Calculated properties

Within PBEsol, a (010)-oriented surface of Pt2NiCuAl6 [Cm, no. 8] (6.2 Å thick film) (remark: doubtful) is found to have a near-Fermi-level density of states (DOS, window half-width ≈ 0.2 eV) of 0.409 states/eV per atom.